| Compound | Space group | Case | Functional | Direction-averaged κ_L (50 nm grains, 300 K, r²SCAN phonon BTE, one element's mass changed) [W/m·K] |
|---|---|---|---|---|
| Ga₂Si₂O₇ | C2/c | temperature: 300, grain: 50, mass of: O, mass: 70.0 | Boltzmann equation in r²SCAN, with O's mass set to 70 | 3.44 |
| ferroelectric lithium niobate | - | temperature: 300, grain: 50, mass of: Li, mass: 1.0 | Boltzmann equation in r²SCAN, with Li's mass set to 1 | 4.53 |
| AgCuInGaTe₄ | I-4 | temperature: 300, grain: 50, mass of: Cu, mass: 107.9 | Boltzmann equation in r²SCAN, with Cu's mass set to 107.9 | 1.15 |